First-principles data

DD-PBE0 on HSE06 geometries run on hexagonal La2O3 (P-3m1), N on O's site next to N on O's site, charge -1, spin 1/2, on the O site with 6 La at a mean 2.73 Å and the O site with 4 La at a mean 2.39 Å, about Cs symmetry (remark: this charge is never the stable one) finished: total lanthanum spin population = 0.04 electrons, total nitrogen spin population = 0.91 electrons, total oxygen spin population = 0.05 electrons